Calculations on Si on Hf's site next to interstitial N in monoclinic HfO2 (space group P21/c) (charge +2, spin 1/2, about C1 symmetry, nucleus: O with 1 Si at 1.64 Å and 2 Hf at 2.08 to 2.15 Å, 2.68 Å from the atom with the most spin) with HSE06 yield a principal component of A(¹⁷O) with the smallest absolute value of -1.34 MHz, an intermediate-magnitude principal value of the ¹⁷O hyperfine tensor of -1.38 MHz, a largest-magnitude principal value of the ¹⁷O hyperfine tensor of -8.66 MHz and a core spin-polarisation contribution to A_iso(¹⁷O) of 1.71 MHz.
Calculations on the Ir_Al defect in sapphire (Al2O3) (charge +3, spin 3/2, about C3 symmetry, nucleus: O with 3 Al at 1.92 to 2.15 Å and 1 Ir at 1.94 Å, 1.94 Å from the atom with the most spin, mean of 3 alike) with HSE06 yield a principal component of A(¹⁷O) with the smallest absolute value of -1.80 MHz, an intermediate-magnitude principal value of the ¹⁷O hyperfine tensor of 4.52 MHz, a largest-magnitude principal value of the ¹⁷O hyperfine tensor of -9.94 MHz and a core spin-polarisation contribution to A_iso(¹⁷O) of 4.22 MHz.
Calculations on a nearest-neighbor Al_Zr–Al_Zr pair in monoclinic ZrO2 (charge -1, spin 1/2, about C1 symmetry, nucleus: O with 1 Al at 1.96 Å and 2 Zr at 2.02 to 2.04 Å, 2.54 Å from the atom with the most spin) with HSE06 (remark: this charge is never the stable one) yield a principal component of A(¹⁷O) with the smallest absolute value of -0.42 MHz, an intermediate-magnitude principal value of the ¹⁷O hyperfine tensor of -0.54 MHz, a largest-magnitude principal value of the ¹⁷O hyperfine tensor of -18.0 MHz and a core spin-polarisation contribution to A_iso(¹⁷O) of 4.63 MHz.
With HSE06, we obtain for C on O's site next to Zr on Si's site in alpha-quartz SiO2 (space group P3221) (charge +1, spin 1/2, about C1 symmetry, nucleus: O with 1 Si at 1.61 Å and 1 Zr at 1.93 Å, 2.8 Å from the atom with the most spin) (remark: a lower, rearranged state exists) a principal component of A(¹⁷O) with the smallest absolute value of -2.81 MHz, an intermediate-magnitude principal value of the ¹⁷O hyperfine tensor of -3.47 MHz, a largest-magnitude principal value of the ¹⁷O hyperfine tensor of -18.0 MHz and a core spin-polarisation contribution to A_iso(¹⁷O) of 3.85 MHz.
Calculations on a nearest-neighbor S_O–V_O pair in ZnO (charge +1, spin 1/2, about Cs symmetry, nucleus: O with 4 Zn at 1.94 to 1.99 Å, 4.73 Å from the atom with the most spin, mean of 2 alike) with HSE06 (remark: this charge is never the stable one) yield a principal component of A(¹⁷O) with the smallest absolute value of -11.5 MHz, an intermediate-magnitude principal value of the ¹⁷O hyperfine tensor of -11.6 MHz, a largest-magnitude principal value of the ¹⁷O hyperfine tensor of -22.3 MHz and a core spin-polarisation contribution to A_iso(¹⁷O) of 2.69 MHz.
Calculations on the Pt_Hf defect in ordered Hf0.5Zr0.5O2 (space group Pc, No. 7) (polar orthorhombic phase, Hf and Zr in alternate (001) planes, charge +1, spin 1/2, about C1 symmetry, nucleus: O with 1 Pt at 2.03 Å, 2 Zr at 2.13 to 2.28 Å and 1 Hf at 2.47 Å, 3.16 Å from the atom with the most spin) with HSE06 yield a principal component of A(¹⁷O) with the smallest absolute value of 0.09 MHz, an intermediate-magnitude principal value of the ¹⁷O hyperfine tensor of -0.48 MHz, a largest-magnitude principal value of the ¹⁷O hyperfine tensor of -20.5 MHz and a core spin-polarisation contribution to A_iso(¹⁷O) of 5.07 MHz.
Calculations on F on O's site next to a vacancy of O in cubic Y2O3 (space group Ia-3) (charge 0, spin 1/2, about C1 symmetry, nucleus: O with 4 Y at 2.22 to 2.32 Å, 4.41 Å from the atom with the most spin) with HSE06 yield a principal component of A(¹⁷O) with the smallest absolute value of -8.24 MHz, an intermediate-magnitude principal value of the ¹⁷O hyperfine tensor of -8.49 MHz, a largest-magnitude principal value of the ¹⁷O hyperfine tensor of -13.8 MHz and a core spin-polarisation contribution to A_iso(¹⁷O) of 1.19 MHz.
Calculations on the Au_Ga defect in beta-Ga2O3 (charge +1, spin 1/2, on the Ga site with 6 O at a mean 2.00 Å, about C1 symmetry, nucleus: O with 3 Ga at 1.92 to 2.15 Å and 1 Au at 2.03 Å, 2.03 Å from the atom with the most spin) with HSE06 yield a principal component of A(¹⁷O) with the smallest absolute value of -7.30 MHz, an intermediate-magnitude principal value of the ¹⁷O hyperfine tensor of -7.50 MHz, a largest-magnitude principal value of the ¹⁷O hyperfine tensor of -24.0 MHz and a core spin-polarisation contribution to A_iso(¹⁷O) of 4.10 MHz.
With HSE06, we obtain for a nearest-neighbor Ga_Sn–In_Sn pair in tetragonal rutile SnO2 (charge -1, spin 1/2, about Cs symmetry, nucleus: O with 1 Ga at 2.13 Å, 1 Sn at 2.16 Å and 1 In at 2.28 Å, with the most spin) a principal component of A(¹⁷O) with the smallest absolute value of 81.3 MHz, an intermediate-magnitude principal value of the ¹⁷O hyperfine tensor of 82.9 MHz, a largest-magnitude principal value of the ¹⁷O hyperfine tensor of -317 MHz and a core spin-polarisation contribution to A_iso(¹⁷O) of 115 MHz.